bare TiN(100) surface, reaction [C4H9S]* + MoCp2H2 → H* + [C4H9S]MoH(C5H5)2 (MoCp2H2 = bis(cyclopentadienyl)dihydridomolybdenum) at a full inhibitor layer of butanethiol (bound by BuSH → C4H9S* + ½ H2; 5.6 per nm²), 1.78 nm² supercell; optB88-vdW//r2SCAN+rVV10 (remark: not checked against measurements; from a constrained structure, not a true saddle; the reference layer relaxed to a lower form); ETS relative to the separated reactants: 4.11 eV; energy barrier with respect to the adsorbed state: 4.64 eV
sixth intermediate in the aqueous cleavage of the Si-N bond of SiH(NH2)2-NHSiH3 (a cluster model of hydrogen-rich nitride or polysilazane) by water (helped by H3PO4), 3 further explicit waters, etchant at 1 mol/L, associative path; at this point: adduct; B3LYP-D4/C-PCM; Si–N_LG distance (LG: leaving group): 1.974 Å; new-bond length d(Si–O): 1.635 Å; angle θ between the newly formed bond and the bond to the leaving group (LG): 85 degrees
the gas-phase dissociative ionization e⁻ + AlH(OtBu) → AlH + OtBu⁺ (rearranged) + 2 e⁻; B2GP-PLYP-D3(BJ)//ωB97X-D3(BJ) (remark: not checked against measurements); thermochemical onset at 0 K: 9.42 eV
Mn(CO)₅ + Cl channel of gas-phase MnCl(CO)₅ dissociation; B2GP-PLYP-D3(BJ)//ωB97X-D3(BJ) (remark: not checked against measurements); D_0: 2.48 eV
tetragonal (P42/nmc) HfO2 with Al on 6.25% of the cation sites and Ta on 6.25% of the cation sites, clamped to the polar phase's (001) plane at 0% biaxial strain, in its own lowest orientation, one quasi-random Hf28Al2Ta2O64 cell; LDA (remark: not checked against measurements; the tetragonal cell is distorted, and is tetragonal only on average); shortest edge length of the pseudo-cubic unit cell: 4.941 Å; median of the three pseudocubic lattice parameters: 5.030 Å; maximum pseudocubic lattice parameter: 5.178 Å
Si (space group Fd3̄m), ordered alloy formed by replacing 1 out of every 16 Si atoms with Ti, charge-neutral Si₁₅Ti cell with F4̄3m symmetry, under [111] uniaxial tensile stress, remaining stresses zero; r2SCAN; ε_trans (⊥ load, ⊥ [11̄0]) at ε_axial = +1%: -0.2 %; ε_trans (⊥ load, ⊥ [11̄0]) at ε_axial = +2.5%: -0.6 %; ε_trans (⊥ load, ⊥ [11̄0]) at ε_axial = +5%: -1.1 %; ε_trans (⊥ load, ⊥ [11̄0]) at ε_axial = +7.5%: -1.6 %; ε_trans (⊥ load, ⊥ [11̄0]) at ε_axial = +10%: -2.1 %; ε_trans (⊥ load, ⊥ [11̄0]) at ε_axial = +12.5%: -2.5 %
monoclinic (P21/c) Hf0.5Zr0.5O2 with Ca on 3.12% of the cation sites and compensating vacancies on 1.56% of the O sites, clamped to the polar phase's (001) plane at -1% biaxial strain, in its own lowest orientation, one quasi-random Zr16Hf15CaO63 cell; r2SCAN+rVV10 (remark: not checked against measurements); computed VBM–CBM gap (counting any defect levels): 4.21 eV
gas-phase reaction Sc(Me-amd)3 → Sc(Me-amd)2 + Me-amd, Me-amd: N,N'-dimethylacetamidinate; PBE0-D3(BJ) (remark: not checked against measurements); ΔrH(298 K): 436.9 kJ mol⁻¹; entropy change of the reaction at 298 K and 1 bar: 184 J/(mol K)
amorphous In-Ga-Zn oxide (In:Ga:Zn = 3:1:2), O atom (neighbours Ga at 1.83 Å (which has 4 O), Ga at 2.02 Å (4 O), Zn at 2.12 Å (4 O), In at 2.14 Å (5 O); 1.69 Å from the defect) at an O vacancy (charge +2; the missing O was bonded to 1 In, 1 Ga and 2 Zn; nearest metals Ga at 1.9 Å, In at 2.4 Å, Zn at 2.4 Å, Zn at 2.9 Å and Zn at 3.0 Å); r2SCAN ΔSCF (remark: not checked against measurements; a learned potential made the glass; includes a lasting rearrangement of the glass; without the cell's charged background, about 0.2 eV higher per unit of positive charge); O 1s XPS binding energy shift vs. the mean over O atoms in the defect-free film: 0.83 eV
bare amorphous InGaZnO4, C atom (in C4H10In; bonded to 2 H, C and In; one of 2 alike) of reacted InEt3 (split into C4H10In (on O) and C2H5 (on In)), coverage 0.86 per nm²; PBEsol ΔSCF on r2SCAN+rVV10 geometries (remark: not checked against measurements; one small patch, and a learned potential made the glass; other products may be lower); core-level C 1s binding-energy shift (relative to C bonded to 2 H, C and In in gaseous InEt3): 0.30 eV
Ga-doped antipolar orthorhombic Pbca Hf₀.₅Zr₀.₅O₂ with 6.25% Ga on the cation sites and 1.56% charge-compensating O vacancies on the O sites, Hf₁₅Zr₁₅Ga₂O₆₃ SQS supercell, one configuration, matched to the polar phase's (001) plane at -2% biaxial strain, own lowest-energy orientation; LDA (remark: not checked against measurements); relative energy (polar Pca2_1 film = 0): -33.4 meV per formula unit
β-Si₃N₄, defect pair of a C atom occupying a Si lattice site and interstitial O, charge -1, spin 1/2, about C1 symmetry, nucleus: N with 3 Si at 1.72 to 1.76 Å, 2.92 Å from the atom with the most spin; HSE06 (remark: this charge is never the stable one); l = 1 component of the spin population in the atom's PAW sphere: 0.035 electrons
neutral Ga atom interacting with a neutral Tc atom in vacuum, different orbitals for different spins, lowest state found; scalar-relativistic r2SCAN; ⟨S²⟩ value at R = 0.3 Å: 2.01; ⟨S²⟩ value at R = 0.35 Å: 0.00; ⟨S²⟩ value at R = 0.4 Å: 2.01; ⟨S²⟩ value at R = 0.45 Å: 2.01; ⟨S²⟩ value at R = 0.5 Å: 0.00; ⟨S²⟩ value at R = 0.6 Å: 0.00
elementary step W(CH₃)₃* + * → W(CH₃)₂* + CH₃* on tetragonal WSi₂(112) with Si termination; harmonic transition-state theory on optB88-vdW//rev-vdW-DF2 (remark: the same calculation in rev-vdW-DF2 missed its lab check on barriers; the saddle has no imaginary mode on a rigid slab; further bonds break past the saddle); log10 of the forward rate coefficient in s⁻¹ at 200 °C: 9.2; log10 of the forward rate coefficient in s⁻¹ at 300 °C: 9.8; log10 of the forward rate coefficient in s⁻¹ at 400 °C: 10.2; log10 of the site-normalized backward rate constant in s⁻¹ at unit coverages, 300 °C: -5.6
Au₂TiAl (space group Fm3̄m), orientation-averaged, single crystal, diffuse surface scattering (p = 0); RPBE + a Boltzmann size-effect model (remark: not checked against measurements; its bulk resistivity comes from a calculation that missed its lab check; the lattice has imaginary phonons at 295 K in one or more functionals); square-wire resistivity at 295 K and 5 nm linewidth: 76.3 micro-ohm cm; square-wire resistivity at 295 K and 10 nm linewidth: 63.2 micro-ohm cm; square-wire resistivity at 295 K and 20 nm linewidth: 57.1 micro-ohm cm; square-wire resistivity at 295 K and 50 nm linewidth: 53.7 micro-ohm cm
gas-phase reaction AlMeCl2 + H2O → AlCl2(OH) + CH4; ωB97M(2)//PBE0-D3(BJ) (remark: not checked against measurements; the reactants first form a complex; the barrier from the reactants' complex may be much higher); one-step barrier height in enthalpy at 298 K with respect to the free reactants: -5.0 kJ mol⁻¹
a-Ga₂O₃, O atom (bonded to 3 Ga; 3.14 Å from the defect) at interstitial H (charge -1; as a hydroxyl; nearest metals Ga at 2.5 Å, Ga at 2.5 Å, Ga at 2.6 Å, Ga at 2.7 Å and Ga at 2.7 Å); r2SCAN (remark: such values missed their lab check; a learned potential made the glass; metals trap two of the electrons, and in HSE06 such forms are almost never as stable as charge +1; includes a lasting rearrangement of the glass); ¹⁷O quadrupole coupling constant (C_Q): 4.15 MHz; EFG tensor asymmetry: 0.11
bcc W(110)/melt-quenched W₂N/bcc W(110) junction with a W₂N thickness of about 10 Å, 3 small samples computed, value for the lowest in energy, bottom layer written first and top layer last, close-packed atomic rows parallel; PBEsol (remark: the same calculation in r2SCAN missed its lab check; a learned potential made the glass; the film has reacted with the leads); minimum rigid work of separation over all cuts: 5.93 J/m^2; relaxed separation work at the cut weakest under rigid separation: 3.60 J/m^2; rigid W_sep between the lower W and the W₂N: 6.71 J/m^2; unrelaxed separation work between the W₂N and the overlying W: 7.15 J/m^2
gas-phase dissociative ionization e⁻ + NiCl2(NHMe2) → NiCl2 + HNMe2⁺ + 2 e⁻; ωB97M-V//ωB97X-D3(BJ) (remark: not checked against measurements); thermochemical onset at 0 K: 9.61 eV
splitting of adsorbed SiH₂Br₂ into adsorbed SiH₂Br and one bromine adatom on the silicon-terminated (101̄1) plane of hexagonal MoSi₂; RPBE//rev-vdW-DF2 (remark: the saddle is mainly another motion than the bond's breaking; further bonds break past the saddle; the reactant is unbound in this method, so this means little); activation energy from the adsorbed reactant: 0.28 eV
the reaction SiN* → N* + Si* on Ru(10-15); harmonic transition-state theory on r2SCAN+rVV10//rev-vdW-DF2 (remark: the same calculation in rev-vdW-DF2 missed its lab check on barriers); log10 of the forward rate coefficient in s⁻¹ at 200 °C: 3.7; log10 of the forward rate coefficient in s⁻¹ at 300 °C: 5.3; log10 of the forward rate coefficient in s⁻¹ at 400 °C: 6.5; log10 of the site-normalized backward rate constant in s⁻¹ at unit coverages, 300 °C: -1.0
CrBr₃ + Br channel of gas-phase CrBr₄ dissociation; PBE0-D3(BJ)//ωB97X-D3(BJ) (remark: not checked against measurements); D_0: 1.87 eV
cubic AlAs, Ti atom occupying an Al lattice site; DD-RSH-CAM (remark: less sure for a partly filled d or f shell; this method missed its lab check); (0/+) CTL above the VBM: 0.49 eV; (0/+) CTL below the CBM: 1.75 eV; (−/0) CTL above the VBM: 1.70 eV; (−/0) CTL below the CBM: 0.53 eV
excess nitrogen atom in a-MoN, average over simulation cells, zero-point energy not included; PBEsol on rescaled r2SCAN geometries (remark: not checked against measurements; the glass itself settled at a saddle, which makes this unsure; a most stable site has a host atom moved to another place, and a lower one may have been missed; one hop may have a higher saddle; the chain of hops may not join up in DFT; leaves out a cell with no converged saddle; exchange with the host's own atoms wasn't searched, and may be easier; for H in metallic glasses such barriers are mostly above the measured ones; a learned potential made the glass); activation energy for diffusion Qd: 2.64 eV